Task: estimate the r2SCAN result for a Zn atom (bonded to 4 O; 3.55 Å from the defect) at an O vacancy (charge +2; the missing O was bonded to 1 In and 2 Zn; nearest metals Zn at 2.6 Å, Zn at 2.7 Å, In at 3.1 Å, Zn at 3.5 Å and Ga at 3.6 Å) in amorphous InGaZnO4 (cooled at 270 K/ps) (remark: not checked against measurements; a learned potential made the glass; includes a lasting rearrangement of the glass; without the cell's charged background, about 0.2 eV higher per unit of positive charge; with the core hole its sign may differ).
Answer: Zn 1s BE shift (initial state only) vs. mean Zn BE of the defect-free film 0.06 eV and Zn 1s BE shift (initial state only, same atom, defective minus pristine) -0.03 eV